Simulation summary

RPBE//r²SCAN+rVV10 predicts that the reaction HF(g) → HF(surface, split or whole) on rutile-type GeO2(110) slab with 5.6 HF per nm² adsorbed on its originally bare surface (lateral cell area of 1.07 nm²) (remark: not checked against measurements; sensitive to the slab's thickness) has a mean ΔE_rxn from zero up to this coverage of -0.82 eV and an average reaction energy from 3.7 per nm² to this coverage of -0.59 eV.
r²SCAN+rVV10 gives the reaction Br(g) → Br(surface) on initially bare CoSi2(111), ending in a Si-Co-Si trilayer, after adsorbing 8.2 Br per nm² (1.10 nm² cell) (remark: not checked against measurements) a mean ΔE_rxn from zero up to this coverage of -3.13 eV.
HSE06//r²SCAN+rVV10 predicts that the reaction O(g) → O(surface) on initially bare GaAs(110), after adsorbing 0.7 O per nm² (1.35 nm² cell) (remark: r2SCAN+rVV10 missed its lab check on metals; a rebuilt layer, which a real surface needn't reach) has a mean ΔE_rxn from zero up to this coverage of -4.21 eV.
RPBE//r²SCAN+rVV10 predicts that the reaction OH(surface) + HBr(g) → Br(surface) + H2O(g) on hydroxylated MgO(111), with 13.1 bridging OH per nm², after replacing 13.1 OH per nm² by Br (0.92 nm² cell) (remark: not checked against measurements; a rebuilt layer, which a real surface needn't reach) has a mean ΔE_rxn from zero up to this coverage of 0.18 eV and an average reaction energy from 9.8 per nm² to this coverage of 0.16 eV.
HSE06//r²SCAN+rVV10 predicts that the reaction O(surface) + Br2(g) → 2 Br(surface) + 1/2 O2(g) on initially bare α-Al2O3(1-102) with 6.6 × 10¹⁴ O atoms/cm² each replaced by 2 Br (lateral cell area of 1.22 nm²) (remark: not checked against measurements; a rebuilt layer, which a real surface needn't reach) has a mean ΔE_rxn from zero up to this coverage of 1.20 eV.
RPBE//r²SCAN+rVV10 gives the reaction HBr(g) → HBr(surface, split or whole) on initially bare monoclinic HfO2(-111), after adsorbing 5.3 HBr per nm² (1.31 nm² cell) (remark: not checked against measurements; a rebuilt layer, which a real surface needn't reach) an average reaction energy from 3.1 per nm² to this coverage of -0.42 eV.
rev-vdW-DF2//r²SCAN+rVV10 gives the reaction 1/2 H2(g) → H(surface) on 4H-SiC(000-1), with one H on each top C atom, after adsorbing 12.2 H per nm² (0.98 nm² cell) (remark: r2SCAN+rVV10 missed its lab check on metals; a rebuilt layer, which a real surface needn't reach; on the hexagonally stacked one of this polytype's two terraces) a mean ΔE_rxn from zero up to this coverage of 0.11 eV and an average reaction energy from 8.1 per nm² to this coverage of 0.01 eV.
RPBE//r²SCAN+rVV10 predicts that the reaction HBr(g) → HBr(surface, split or whole) on pristine monoclinic WO3(001) slab after adding 3.7 HBr per nm² as adsorbate (lateral cell area of 1.08 nm²) (remark: not checked against measurements) has a mean ΔE_rxn from zero up to this coverage of 0.07 eV and an average reaction energy from 2.8 per nm² to this coverage of 0.23 eV.
RPBE//r²SCAN+rVV10 gives the reaction Cl(g) → Cl(surface) on initially bare Ru(10-10), after adsorbing 6.5 Cl per nm² (0.92 nm² cell) (remark: r2SCAN+rVV10 missed its lab check; r2SCAN+rVV10's magnetism here may be an artefact) a mean ΔE_rxn from zero up to this coverage of -3.23 eV.
r²SCAN+rVV10 predicts that the reaction N(surface) + O2(g) → 2 O(surface) + 1/2 N2(g) on originally bare ZrN(100) in which 7.2 N per nm² were replaced by 2 O apiece (lateral cell area of 0.84 nm²) (remark: not checked against measurements; a rebuilt layer, which a real surface needn't reach) has a mean ΔE_rxn from zero up to this coverage of -6.99 eV.
RPBE//r²SCAN+rVV10 gives the reaction N(surface) + 3 HBr(g) → 3 Br(surface) + NH3(g) on originally bare GaN(10-10) in which 4.1 N per nm² were replaced by 3 Br apiece (lateral cell area of 0.99 nm²) (remark: not checked against measurements; a rebuilt layer, which a real surface needn't reach) a mean ΔE_rxn from zero up to this coverage of -2.49 eV and an average reaction energy from 3.0 per nm² to this coverage of -1.83 eV.
RPBE//r²SCAN+rVV10 gives the reaction 1/2 F2(g) → F(surface) on rearranged form of bare C54-TiSi2(001), after adsorbing 3.8 F per nm² (1.57 nm² cell) (remark: not checked against measurements; a rebuilt layer, which a real surface needn't reach) a mean ΔE_rxn from zero up to this coverage of -4.20 eV and an average reaction energy from 0.6 per nm² to this coverage of -4.25 eV.
rev-vdW-DF2//r²SCAN+rVV10 gives the reaction 1/2 F2(g) → F(surface) on initially bare Pd(111), after adsorbing 15.3 F per nm² (0.79 nm² cell) (remark: r2SCAN+rVV10 missed its lab check; a rebuilt layer, which a real surface needn't reach; its electronic state is in doubt; r2SCAN+rVV10's magnetism here may be an artefact) a mean ΔE_rxn from zero up to this coverage of -1.95 eV and an average reaction energy from 11.5 per nm² to this coverage of -1.89 eV.
RPBE//r²SCAN+rVV10 predicts that the reaction 1/2 H2(g) → H(surface) on (100) surface of Si0.5Ge0.5, reconstructed p(2×2) with buckled dimers and initially bare, after adsorbing 9.8 H per square nanometre (lateral cell area of 1.23 nm²) (remark: r2SCAN+rVV10 missed its lab check on metals; a rebuilt layer, which a real surface needn't reach; one random arrangement of the alloy) has a mean ΔE_rxn from zero up to this coverage of -0.38 eV and an average reaction energy from 8.2 per nm² to this coverage of 0.06 eV.
rev-vdW-DF2//r²SCAN+rVV10 gives the reaction 1/2 Br2(g) → Br(surface) on clean Al(100) surface after uptake of 12.6 Br atoms/nm² (lateral cell area of 1.27 nm²) (remark: r2SCAN+rVV10 missed its lab check; a rebuilt layer, which a real surface needn't reach) a mean ΔE_rxn from zero up to this coverage of -1.78 eV and an average reaction energy from 9.4 per nm² to this coverage of -1.66 eV.
RPBE//r²SCAN+rVV10 predicts that the reaction S(g) → S(surface) on clean W(110) surface after uptake of 14.2 S atoms/nm² (lateral cell area of 0.85 nm²) (remark: r2SCAN+rVV10 missed its lab check; a rebuilt layer, which a real surface needn't reach) has a mean ΔE_rxn from zero up to this coverage of -4.39 eV.
RPBE//r²SCAN+rVV10 predicts that the reaction O(surface) + 1/2 S2(g) → S(surface) + 1/2 O2(g) on initially bare α-MoO3(010), after replacing 1.5 O per nm² by S (lateral cell area of 1.29 nm²) (remark: not checked against measurements; the slab may be too thin) has a mean ΔE_rxn from zero up to this coverage of 1.65 eV.
r²SCAN+rVV10 predicts that the reaction H2O(g) → O(surface) + H2(g) on initially bare Ir(111), after adsorbing 1.3 O per nm² (0.76 nm² cell) (remark: this method missed its lab check) has a mean ΔE_rxn from zero up to this coverage of 0.49 eV.
RPBE//r²SCAN+rVV10 gives the reaction H(surface) + HBr(g) → Br(surface) + H2(g) on Ge(110), with one H on each top Ge atom, after replacing 8.8 H per nm² by Br (1.36 nm² cell) (remark: r2SCAN+rVV10 missed its lab check on metals; a rebuilt layer, which a real surface needn't reach) a mean ΔE_rxn from zero up to this coverage of -0.32 eV and an average reaction energy from 6.6 per nm² to this coverage of -0.15 eV.
rev-vdW-DF2//r²SCAN+rVV10 predicts that the reaction O(g) → O(surface) on clean Ag(111) surface after uptake of 4.6 O atoms/nm² (lateral cell area of 0.86 nm²) (remark: r2SCAN+rVV10 missed its lab check; a rebuilt layer, which a real surface needn't reach) has a mean ΔE_rxn from zero up to this coverage of -3.57 eV.
r²SCAN+rVV10 gives the reaction O(surface) + 1/2 S2(g) → S(surface) + 1/2 O2(g) on initially bare tetragonal SrTiO3(001), SrO-ended, after replacing 2.5 O per nm² by S (lateral cell area of 1.21 nm²) (remark: not checked against measurements) a mean ΔE_rxn from zero up to this coverage of 0.55 eV.
r²SCAN+rVV10 predicts that the reaction O(surface) + Br2(g) → 2 Br(surface) + 1/2 O2(g) on rearranged form of bare monoclinic ZrO2(001), after replacing 2.8 O per nm² by 2 Br each (1.07 nm² cell) (remark: not checked against measurements; a rebuilt layer, which a real surface needn't reach) has a mean ΔE_rxn from zero up to this coverage of -0.54 eV.
HSE06//r²SCAN+rVV10 predicts that the reaction HF(g) → HF(surface, split or whole) on diamond(100)-(2×1) surface with H on both atoms of every dimer, one each, following adsorption of 4.0 HF per nm² (lateral cell area of 1.01 nm²) (remark: r2SCAN+rVV10 missed its lab check on metals; a rebuilt layer, which a real surface needn't reach) has a mean ΔE_rxn from zero up to this coverage of 0.09 eV and an average reaction energy from 3.0 per nm² to this coverage of -0.34 eV.
RPBE//r²SCAN+rVV10 gives the reaction HBr(g) → HBr(surface, split or whole) on 5.8 HBr nm⁻² on initially bare hexagonal La2O3(0001) (lateral cell area of 1.20 nm²) (remark: not checked against measurements; a rebuilt layer, which a real surface needn't reach) a mean ΔE_rxn from zero up to this coverage of -1.34 eV and an average reaction energy from 3.3 per nm² to this coverage of -0.95 eV.
RPBE//r²SCAN+rVV10 predicts that the reaction O(g) → O(surface) on InP(110) + 8.2 O/nm² (adsorbed on the bare surface) (lateral cell area of 1.47 nm²) (remark: r2SCAN+rVV10 missed its lab check on metals; a rebuilt layer, which a real surface needn't reach) has a mean ΔE_rxn from zero up to this coverage of -5.54 eV.
r²SCAN+rVV10 gives the reaction HCl(g) → HCl(surface, split or whole) on rearranged OH-terminated amorphous Ta2O5 after adsorption of 6.3 HCl/nm² (lateral cell area of 1.27 nm²) (remark: not checked against measurements; a rebuilt layer, which a real surface needn't reach; one patch of a glass that a learned potential made; the starting surface has a lower form) a mean ΔE_rxn from zero up to this coverage of -0.90 eV and an average reaction energy from 4.7 per nm² to this coverage of -0.53 eV.
r²SCAN+rVV10 predicts that the reaction O(g) → O(surface) on clean Rh(111) surface after uptake of 1.3 O atoms/nm² (lateral cell area of 0.75 nm²) (remark: this method missed its lab check; its electronic state is in doubt; r2SCAN+rVV10's magnetism here may be an artefact) has a mean ΔE_rxn from zero up to this coverage of -5.11 eV.
rev-vdW-DF2//r²SCAN+rVV10 gives the reaction 1/2 O2(g) → O(surface) on initially bare Nb(110), after adsorbing 9.8 O per nm² (0.92 nm² cell) (remark: r2SCAN+rVV10 missed its lab check) a mean ΔE_rxn from zero up to this coverage of -4.73 eV and an average reaction energy from 6.5 per nm² to this coverage of -4.36 eV.
rev-vdW-DF2//r²SCAN+rVV10 gives the reaction HCl(g) → Cl(surface) + 1/2 H2(g) on clean Au(100) surface after uptake of 5.9 Cl atoms/nm² (lateral cell area of 1.34 nm²) (remark: r2SCAN+rVV10 missed its lab check) a mean ΔE_rxn from zero up to this coverage of -0.37 eV.
HSE06//r²SCAN+rVV10 predicts that the reaction O(surface) + 2 HF(g) → 2 F(surface) + H2O(g) on surface obtained from bare rutile SnO2(110) by removing 0.8 O per nm² and incorporating 2 F for every O lost (lateral cell area of 1.29 nm²) (remark: not checked against measurements; sensitive to the slab's thickness) has a mean ΔE_rxn from zero up to this coverage of -1.90 eV.
rev-vdW-DF2//r²SCAN+rVV10 predicts that the reaction 1/2 H2(g) → H(surface) on H/ML-MoS2 at 1.4 H per nm² (lateral cell area of 1.40 nm²) (remark: not checked against measurements) has a mean ΔE_rxn from zero up to this coverage of 1.30 eV.
rev-vdW-DF2//r²SCAN+rVV10 predicts that the reaction O(surface) + F2(g) → 2 F(surface) + 1/2 O2(g) on fluorinated anatase TiO2(101), with 5.2 terminal F and 5.2 bridging F per nm², after replacing 2.6 O per nm² by 2 F each (1.16 nm² cell) (remark: not checked against measurements; a rebuilt layer, which a real surface needn't reach) has a mean ΔE_rxn from zero up to this coverage of -3.68 eV.